PBEsol on r2SCAN+rVV10 geometries run on a free-standing (0001) film of 3 cation layers cut from wurtzite (P63mc) ZnO, 2×2 cell, with 1 × (O²⁻ added on the positive face and O²⁻ taken off on the negative face) per 36 Å² cell (remark: not checked against measurements; rough, as the bare film leaves this phase) finished: surface charge-pair formation energy E_f with respect to the clean film (per pair, negative when favoured) = 2.356 eV